Simulation summary

| crystal | symmetry | system | experiment | functional | remark | result |
|---|---|---|---|---|---|---|
| orthorhombic Ti5Cd3 | Cmmm | - | - | DFT-HSE06 | - | calculated Eg 0.00 eV |
| monoclinic Sn4GeSiC2 | Pm | P = 8 GPa | - | DFT-HSE06 | - | D(E) averaged from about 0.2 eV below to about 0.2 eV above EF 0.150 states/eV per atom |
| cubic perovskite TlNiF3 | - | - | - | r2SCAN+rVV10 | not the ground state | formation enthalpy -2.15 eV per atom |
| cubic CmPd3 | Pm-3m | - | - | v2-sregTM | - | total magnetic moment per atom 0.00 μ_B/atom |
| hexagonal Y2ZrCu6 | P6/mmm | - | - | r2SCAN+D3(BJ)-ATM+SOC | - | D(E) averaged from about 0.2 eV below to about 0.2 eV above EF 0.657 states/eV per atom |
| triclinic C10H12N2O8S2 | P-1 | - | - | HISS | - | calculated Eg 5.51 eV |
| monoclinic W3AgO8 | C2/m | constrained to the Cr3AgO8 lattice | - | DFT-r2SCAN | - | optical reflectance for 589 nm light 53.33 %; real part of the complex refractive index at 589 nm 0.784; optical constant k at λ = 589 nm 1.880; real part of the complex refractive index at 193 nm 1.895; optical constant k at λ = 193 nm 1.058 |
| rhombohedral MgCdHg2Se4 | R3m | - | - | DFT-HSE06 | - | calculated minimum direct energy gap 0.698 eV |
| chalcopyrite ZnGeAs2 | - | +1% equibiaxial strain in (100) | unstrained ZnGeAs2 (chalcopyrite, I-42d): band gap 1.15 eV (at Γ) | HLE17 | - | calculated Eg 0.27 eV |
| tetragonal ordered Si0.5Ge0.5 | P4122 | - | Si0.5Ge0.5 (alloy, amorphous): optical gap 1.45 eV (film, hydrogenated a-Si,Ge:H, about 50 at.% Ge, glow discharge, Tauc plot) | mTASK | - | calculated Eg 1.12 eV |
| Tl4SSe | C2/m | -0.8% biaxial strain in the (010) plane | - | DFT-HSE06 | - | D(E) averaged from about 0.2 eV below to about 0.2 eV above EF 0.042 states/eV per atom |
| Ag3POSe3 | Cm | - | - | SevenNet-0 (machine-learned potential) | - | formation enthalpy -0.37 eV per atom |
| tetragonal MoPd2 | I4/mmm | - | - | SevenNet-0 (machine-learned potential) | - | formation enthalpy -0.16 eV per atom |
| triclinic ScAgSn2Se4 | P1 | - | - | DFT-r2SCAN | - | hole effective mass (harmonic mean over directions) 0.354 m0; ΔE vs. P2/m order -30.45 meV/atom |
| orthorhombic Ba3Sr3Zn2CdGe3 | Imm2 | - | - | PET-OMAD-S (machine-learned potential) | - | VRH shear modulus G 20.53 GPa; VRH-averaged elastic modulus E 50.59 GPa; ν_VRH 0.232; aggregate compressional wave velocity VP 3.356 km/s; vt (polycrystal) 1.983 km/s; Debye temperature from elastic constants 210.2 K |
| rhombohedral BeCu4S5 | R3m | - | - | PBEsol+DMFT | - | largest paramagnetic-state d-shell local moment at long times 0.032 Bohr magnetons; max. d-shell μ_inst 0.562 Bohr magnetons; quasiparticle mass enhancement 1.037 |